Computed values

* Sc2Ir5P2 [P4/mmm]: PBEsol+SOC intraband plasma frequency Ωp 3.2 eV, Fermi velocity vF (rms) 0.39 ×10⁶ m/s, density of states at the Fermi level for both spins 0.36 per eV per atom, total e–ph coupling constant 0.24, electron–phonon transport coupling constant λtr 0.25, phonon energy at which the cumulative transport electron-phonon coupling reaches half its total 16 meV
* orthorhombic molybdenum monoboride: r²SCAN Drude plasma frequency in the a direction 6.1 eV, Drude plasma frequency along b 6.8 eV, plasma frequency ωp along c 7.7 eV
* Ti2GaC MAX phase [P63/mmc]: r²SCAN intraband plasma frequency Ωp 3.9 eV, Fermi velocity vF (rms) 0.49 ×10⁶ m/s, density of states at the Fermi level for both spins 0.32 per eV per atom, total e–ph coupling constant 0.19, electron–phonon transport coupling constant λtr 0.23, phonon energy at which the cumulative transport electron-phonon coupling reaches half its total 31 meV
* omega-Zr [P6/mmm]: r²SCAN Drude plasma frequency in the a direction 4.0 eV, plasma frequency ωp along c 4.0 eV
* La3InGa2 [P4/mmm]: r²SCAN intraband plasma frequency Ωp 3.3 eV, Fermi velocity vF (rms) 0.53 ×10⁶ m/s, density of states at the Fermi level for both spins 0.42 per eV per atom, total e–ph coupling constant 0.36, electron–phonon transport coupling constant λtr 0.43, phonon energy at which the cumulative transport electron-phonon coupling reaches half its total 6.3 meV
* orthorhombic CaNiIn4 [Cmcm]: r²SCAN intraband plasma frequency Ωp 5.1 eV, Fermi velocity vF (rms) 0.82 ×10⁶ m/s, density of states at the Fermi level for both spins 0.33 per eV per atom, total e–ph coupling constant 0.31, electron–phonon transport coupling constant λtr 0.31, phonon energy at which the cumulative transport electron-phonon coupling reaches half its total 11 meV
* cubic ordered Hf0.25Ti0.75N [Pm-3m]: r²SCAN intraband plasma frequency Ωp 7.6 eV, Fermi velocity vF (rms) 0.74 ×10⁶ m/s, ω_log 28 meV, α²F(ω)/ω-weighted RMS phonon energy 36 meV, Eliashberg function moment 2∫ω α²F(ω) dω 1100 meV², phonon energy at which the cumulative electron-phonon coupling λ(ω) reaches half its total 25 meV
* tetragonal TaSiAs [P4/nmm]: PBEsol+SOC intraband plasma frequency Ωp 2.2 eV, Fermi velocity vF (rms) 0.34 ×10⁶ m/s, density of states at the Fermi level for both spins 0.24 per eV per atom, total e–ph coupling constant 0.23, electron–phonon transport coupling constant λtr 0.25, phonon energy at which the cumulative transport electron-phonon coupling reaches half its total 21 meV
* cubic La2Y2Rh3 [I213]: r²SCAN intraband plasma frequency Ωp 2.4 eV, Fermi velocity vF (rms) 0.31 ×10⁶ m/s, ω_log 6.6 meV, α²F(ω)/ω-weighted RMS phonon energy 9.1 meV, Eliashberg function moment 2∫ω α²F(ω) dω 52 meV², phonon energy at which the cumulative electron-phonon coupling λ(ω) reaches half its total 6.2 meV
* orthorhombic CaAuIn2 [Cmcm]: PBEsol+SOC intraband plasma frequency Ωp 4.3 eV, Fermi velocity vF (rms) 0.73 ×10⁶ m/s, density of states at the Fermi level for both spins 0.31 per eV per atom, total e–ph coupling constant 0.26, electron–phonon transport coupling constant λtr 0.26, phonon energy at which the cumulative transport electron-phonon coupling reaches half its total 10 meV
* orthorhombic Er3Ir3Ga8 [Immm]: r²SCAN Drude plasma frequency in the a direction 3.3 eV, Drude plasma frequency along b 3.2 eV, plasma frequency ωp along c 2.2 eV
* B2 LuCd: r²SCAN intraband plasma frequency Ωp 5.1 eV, Fermi velocity vF (rms) 0.64 ×10⁶ m/s, density of states at the Fermi level for both spins 0.59 per eV per atom, total e–ph coupling constant 0.29, electron–phonon transport coupling constant λtr 0.35, phonon energy at which the cumulative transport electron-phonon coupling reaches half its total 12 meV
* hexagonal HfSn2 [P6222]: PBEsol+SOC intraband plasma frequency Ωp 4.5 eV, Fermi velocity vF (rms) 0.64 ×10⁶ m/s, density of states at the Fermi level for both spins 0.42 per eV per atom, total e–ph coupling constant 0.34, electron–phonon transport coupling constant λtr 0.35, phonon energy at which the cumulative transport electron-phonon coupling reaches half its total 12 meV
* orthorhombic Ru5Si3 [Pbam]: r²SCAN intraband plasma frequency Ωp 3.1 eV, Fermi velocity vF (rms) 0.26 ×10⁶ m/s, ω_log 16 meV, α²F(ω)/ω-weighted RMS phonon energy 21 meV, Eliashberg function moment 2∫ω α²F(ω) dω 310 meV², phonon energy at which the cumulative electron-phonon coupling λ(ω) reaches half its total 17 meV
* double perovskite Ba2NiOsO6: PBEsol ωp for majority-spin electrons 1.6 eV, majority-spin DOS at EF 0.67 per eV per atom, majority-spin electron–phonon coupling constant λ 0.59, majority-spin transport electron-phonon coupling constant 0.63, spin-resolved plasma frequency (minority channel) 1.2 eV, minority-spin density of states at the Fermi level 0.094 per eV per atom
* η-TiNi3: r²SCAN Drude plasma frequency in the a direction 1.8 eV, plasma frequency ωp along c 2.2 eV
* tetragonal MnAu [P4/mmm]: PBEsol plasma frequency per spin channel 3.3 eV, per-spin electronic density of states D(EF) 0.25 per eV per atom, EPC constant λ (each spin) 0.39, spin-resolved λtr (either spin channel) 0.40
* TmPdSn [P-62m]: r²SCAN intraband plasma frequency Ωp 3.3 eV, Fermi velocity vF (rms) 0.47 ×10⁶ m/s, density of states at the Fermi level for both spins 0.40 per eV per atom, total e–ph coupling constant 0.35, electron–phonon transport coupling constant λtr 0.38, phonon energy at which the cumulative transport electron-phonon coupling reaches half its total 9.9 meV
* Y2HfN3 [P-3m1]: PBEsol+SOC Drude plasma frequency in the a direction 5.5 eV, plasma frequency ωp along c 4.8 eV
* NaZn13-type LaCo13: PBEsol ωp for majority-spin electrons 2.7 eV, majority-spin DOS at EF 0.19 per eV per atom, majority-spin electron–phonon coupling constant λ 0.11, majority-spin transport electron-phonon coupling constant 0.12, spin-resolved plasma frequency (minority channel) 1.5 eV, minority-spin density of states at the Fermi level 1.10 per eV per atom
* LaRhAl4Si2 [P4/mmm]: r²SCAN intraband plasma frequency Ωp 3.8 eV, Fermi velocity vF (rms) 0.57 ×10⁶ m/s, density of states at the Fermi level for both spins 0.31 per eV per atom, total e–ph coupling constant 0.45, electron–phonon transport coupling constant λtr 0.46, phonon energy at which the cumulative transport electron-phonon coupling reaches half its total 19 meV
* SmPdTl [P-62m]: r²SCAN Drude plasma frequency in the a direction 2.8 eV, plasma frequency ωp along c 4.5 eV
* hexagonal ScZrSnC [P63mc]: r²SCAN intraband plasma frequency Ωp 3.6 eV, Fermi velocity vF (rms) 0.62 ×10⁶ m/s, density of states at the Fermi level for both spins 0.24 per eV per atom, total e–ph coupling constant 0.19, electron–phonon transport coupling constant λtr 0.22, phonon energy at which the cumulative transport electron-phonon coupling reaches half its total 25 meV
* cubic SrIrP [P213]: PBEsol+SOC intraband plasma frequency Ωp 2.3 eV, Fermi velocity vF (rms) 0.44 ×10⁶ m/s, ω_log 16 meV, α²F(ω)/ω-weighted RMS phonon energy 25 meV, Eliashberg function moment 2∫ω α²F(ω) dω 160 meV², phonon energy at which the cumulative electron-phonon coupling λ(ω) reaches half its total 15 meV
* hexagonal Co3SnGe2 [P6/mmm]: r²SCAN Drude plasma frequency in the a direction 2.5 eV, plasma frequency ωp along c 8.0 eV
* hexagonal Sr2NiCuSb2 [P-6m2]: r²SCAN intraband plasma frequency Ωp 3.1 eV, Fermi velocity vF (rms) 0.47 ×10⁶ m/s, ω_log 13 meV, α²F(ω)/ω-weighted RMS phonon energy 16 meV, Eliashberg function moment 2∫ω α²F(ω) dω 49 meV², phonon energy at which the cumulative electron-phonon coupling λ(ω) reaches half its total 13 meV
* rhombohedral Sc4RuZnGa2 [R-3m]: r²SCAN Drude plasma frequency in the a direction 3.0 eV, plasma frequency ωp along c 2.9 eV
* orthorhombic SmNiSi2 [Cmcm]: r²SCAN Drude plasma frequency in the a direction 5.0 eV, Drude plasma frequency along b 3.8 eV, plasma frequency ωp along c 5.3 eV
* rhombohedral Rh4AlSi3 [R3]: r²SCAN intraband plasma frequency Ωp 3.1 eV, Fermi velocity vF (rms) 0.28 ×10⁶ m/s, density of states at the Fermi level for both spins 0.61 per eV per atom, total e–ph coupling constant 0.72, electron–phonon transport coupling constant λtr 0.77, phonon energy at which the cumulative transport electron-phonon coupling reaches half its total 17 meV
* rhombohedral Sr3Pd7B2 [R-3m]: r²SCAN intraband plasma frequency Ωp 2.7 eV, Fermi velocity vF (rms) 0.48 ×10⁶ m/s, ω_log 17 meV, α²F(ω)/ω-weighted RMS phonon energy 31 meV, Eliashberg function moment 2∫ω α²F(ω) dω 150 meV², phonon energy at which the cumulative electron-phonon coupling λ(ω) reaches half its total 15 meV
* cubic holmium dodecaboride [Fm-3m]: r²SCAN intraband plasma frequency Ωp 5.4 eV, Fermi velocity vF (rms) 1.11 ×10⁶ m/s, ω_log 40 meV, α²F(ω)/ω-weighted RMS phonon energy 61 meV, Eliashberg function moment 2∫ω α²F(ω) dω 1100 meV², phonon energy at which the cumulative electron-phonon coupling λ(ω) reaches half its total 41 meV
* rhombohedral PdRhO2 [R-3m]: r²SCAN Drude plasma frequency in the a direction 4.1 eV, plasma frequency ωp along c 0.25 eV